First-principles data

1. TiIr2In (I4/mmm): TPSS (remark: doubtful: it includes the strain energy of another functional's geometry) formation enthalpy -0.59 eV per atom
2. orthorhombic WSeTe (Pmmn), two-dimensional (2D) nanosheet, 1 layer: r²SCAN-L (remark: doubtful: it includes the strain energy of another functional's geometry) formation enthalpy -0.30 eV per atom
3. tetragonal Ag<sub>4</sub>SnSb (P4/mmm): r²SCAN+D3(BJ) formation enthalpy 0.10 eV per atom
4. monoclinic Cs<sub>4</sub>PtO<sub>4</sub> (C2/m): DFT (r2SCAN) formation enthalpy -1.19 eV per atom